| formula | space group | method | result |
|---|---|---|---|
| Ta$_{3}$AlC$_{2}$ (tantalum aluminum carbide) | R3m, No. 160 | r2SCAN | bulk modulus 237 GPa |
| BeGeP$_{4}$SnZn | I-4 | r2SCAN | formation enthalpy -0.29 eV atom⁻¹ |